Computed values

* an extra Ba atom in porous organosilicate glass (SiCOH) with two methyl groups to three Si, charge +2, mean over cells' lowest sites: r2SCAN (remark: the glass is a bond-switching model) Q_B(Ba) 1.72 e, total spin moment M_tot 0.0 Bohr magnetons
* amorphous phase of In-Ga-Zn-O with 3:1:1 cation stoichiometry, O atom (bonded to 2 In and 1 Ga at 1.98 to 2.14 Å), defect-free, quenched sample 5: r2SCAN (remark: such values missed their lab check; a learned potential made the glass) ¹⁷O quadrupolar coupling constant C_Q 5.55 MHz, asymmetry η_Q of the quadrupole coupling tensor 0.57
* gas-phase dissociative ionization e⁻ + Fe(acac)3 → Fe(acac)2⁺ + acac + 2 e⁻, acac: acetylacetonato: PBE0-D3(BJ)//ωB97X-D3(BJ) (remark: not checked against measurements) thermochemical reaction threshold ΔE(0 K) 8.72 eV
* diamond-cubic Ge (Fd-3m), Ga on Ge's site next to S on Ge's site, at the measured lattice, charge 0, spin 1/2, about C3v symmetry, nucleus: Ge with 4 Ge at 2.45 to 2.46 Å, 2.45 Å from the atom with the most spin, mean of 6 alike: HSE06 (remark: the cell is far too small for this state; sensitive to the k-mesh; the isotropic part lacks core polarization) smallest-magnitude principal value of the ⁷³Ge hyperfine tensor -6.42 MHz, ⁷³Ge hyperfine principal value A_2 (ordered by magnitude) -6.93 MHz, germanium-73 hyperfine interaction along the principal axis of strongest coupling -8.01 MHz
* Ge–O scission reaction between HCl and a water-solvated germanium silicate cluster (GeF₃-OSi(OH)₃), 3 further explicit waters, etchant at 1 mol/L, its parts already together, an alternative to the lowest path found, associative path: PBE0-D3(BJ)/SMD//B3LYP-D4 (remark: this method missed its lab check; rough, as a constrained structure stands in for a saddle) activation free energy at 25 °C (largest rise from the reactants or any earlier minimum) 26.7 kJ mol⁻¹
* (2×2) N-adatom reconstruction of InN(0001) (otherwise H-covered), reaction C2H5* → C2H5(g) (desorption of a radical) at a surface N adatom, a neighbouring In bears H, 1.30 nm² cell: r2SCAN+rVV10 (remark: not checked against measurements) desorption energy, ΔE_des 3.70 eV
* amorphous In-Ga-Zn oxide (In:Ga:Zn = 2:1:3), In atom (with a share of the trapped electrons; neighbours O at 2.13, 2.36, 2.37 and 2.41 Å; nearest metal Zn at 3.17 Å; 2.02 Å from the defect) at an O vacancy (charge 0; the missing O was bonded to 2 In and 1 Zn; nearest metals In at 2.0 Å, Zn at 2.3 Å, In at 2.6 Å, Zn at 2.6 Å and In at 3.0 Å): r2SCAN (remark: not checked against measurements; a learned potential made the glass; it may ionize in a larger cell; with the core hole its sign may differ) In 1s BE shift (initial state only) vs. mean In BE of the defect-free film 0.32 eV, initial-state ΔBE(In 1s) vs. the same atom without the defect 0.13 eV
* F2 adsorbed on W(110), with half a layer of O in threefold hollows (2×1), coverage 0.88 per nm², reacted: split into 2 × F (on W), 1 F-F bond opened: rev-vdW-DF2 shortest F_ads–W_surf bond distance 2.12 Å